With r2SCAN meta-GGA, we obtain for AgCu₂P₆ (#14) an average volume per atom of 16.9 Å^3/atom.
Calculations on ordered K₀.₅Na₀.₅Cu₃S₂ (#166) with r2SCAN meta-GGA yield a ΔEf of -0.54 eV atom⁻¹.
Calculations on Sn₂HgCu₅Te₄Se₄ (#3) with r2SCAN meta-GGA yield an average volume per atom of 26.1 Å^3/atom.
With r2SCAN meta-GGA, we obtain for TaZr₃LiN₆ (#206) a calculated minimum direct band gap of 1.94 eV.